Computed values

r2SCAN gives a Ta substitutional on Nb (Ta_Nb) in Hf2 N5 Nb1 Ti2 (R3m) (substituted fraction x = 1/4) a substitution energy E_sub of 0.07 eV.
r2SCAN predicts that a Ge substitutional on As (Ge_As) (site 1 of 3) in As1 Ga2 P1 (Pm) (substituted fraction x = 1/6) (remark: doubtful) has a substitution energy E_sub of 1.49 eV.
PET-MAD-S 1.6 (machine-learned potential) predicts that a P substitutional on Se (P_Se) in Se2 Ta1 (P6₃/mmc) (substituted fraction x = 1/16) (remark: doubtful: it includes the strain energy of another functional's geometry) has a substitution energy E_sub of 1.20 eV.
PBEsol gives an In substitutional on Sn (In_Sn) in Hf₂CSn MAX phase (substituted fraction x = 1/8) a substitution energy E_sub of 0.20 eV.